Simulation summary

crystal & symmetry & system & functional & result \\
\hline
Co (cobalt) & - & (110) surface slab, approximately 8 Å thick & GGA-PBE & electronic density of states near the Fermi level (within about 0.2 eV) 1.111 states/eV per atom; degree of spin polarisation around E$_{F}$ -73.53 %; maximum site-projected spin moment 1.868 Bohr magnetons \\
K$_{2}$HCl & R$\bar{3}$m & (11$\bar{2}$0) surface plane, 6.4-Å-thick slab & GGA-PBE & surface formation energy 0.26 J m-2 \\